Computed values

Formula	Symmetry	Case	Functional	Result
Ir7Pt	Fmm2	+1.5% uniaxial strain along [001]	GFN1-xTB (tight binding)	volume 15.9 Å³ per atom
RbKNaAs	P6₃mc	-	HSE	energy of formation -0.40 eV per atom
D022 niobium trialuminide	-	applied [100]–[001] shear of +2.25%	rev-vdW-DF2	density of states within about 0.2 eV of the Fermi level 0.163 states/eV per atom; mean Fermi velocity 2.863 10⁵ m/s; energy relative to the unstrained cell 2.572 meV/atom; shear stress 2.288 GPa
Zr2PdAuGa4	Amm2	-	r²SCAN	density of states within about 0.2 eV of the Fermi level 0.462 states/eV per atom
Mg4Pd3In	P4/mmm	-1.2% uniaxial strain along [001]	rSCAN	density of states within about 0.2 eV of the Fermi level 0.322 states/eV per atom
Sr₂PtAl	R3m	+2.4% equibiaxial strain in (0001), other strain components zero	mBEEF	density of states within about 0.2 eV of the Fermi level 0.824 states/eV per atom; mean Fermi velocity 4.427 10⁵ m/s; energy relative to the unstrained cell 8.967 meV/atom; mean in-plane stress, positive in tension 1.752 GPa
Mn2Ru5Co	P3m1	-	SevenNet-l3i5 (machine-learned potential)	volume 13.8 Å³ per atom
Ti₅In₂N₃	R3̄m	-	PET-OMat-S (machine-learned potential)	lowest optical phonon at the zone centre (negative if imaginary) 63.41 cm⁻¹